Computed values

r2SCAN meta-GGA run on an O vacancy with added NH near the interface of amorphous SiO2 on amorphous InGaZnO4, 0.7 Å into the amorphous InGaZnO4 from interface 2 (remark: one site in one model; a metastable level in HSE06; the glass itself may hold the carrier; the passivant doesn't stay bonded at the defect; the same calculation in HSE06 missed its lab check) finished: ε(+2/+1) − E_VBM, a-InGaZnO4 = 0.83 eV, ε(+1/0) − E_VBM, a-InGaZnO4 = 0.29 eV
HISS run on an O vacancy with added H near the interface of amorphous HfO2 on amorphous InGaZnO4, 6.3 Å into the amorphous InGaZnO4 from interface 1 (remark: one site in one model; a metastable level in HSE06; the passivant doesn't stay bonded at the defect; includes a wider rearrangement of the stack; its depth differs with its charge; the same calculation in HSE06 missed its lab check) finished: ε(+2/+1) − E_VBM, a-InGaZnO4 = 2.24 eV
TASK run on an O vacancy with added N near the interface of amorphous Al2O3 on amorphous InGaZnO4, 0.7 Å into the amorphous InGaZnO4 from interface 2 (remark: one site in one model; a metastable level in HSE06; the passivant doesn't stay bonded at the defect; includes a wider rearrangement of the stack; an unsure charge correction; the same calculation in HSE06 missed its lab check) finished: ε(+4/+3) − E_VBM, a-InGaZnO4 = 1.35 eV